First-principles data

Compound & System & Functional & Remark & Shortest bond length W-N [Å] & Longest bond length W-N [Å] \\
\hline
bare tetragonal W2N(001), of the β-Mo2N type & surface W atom (bonded to 3 N; 2.2 Å below the surface's top heavy atom; one of 16 alike) & r2SCAN+rVV10 & the surface is metastable, as it has a lower form & 2.14 & 2.21 \\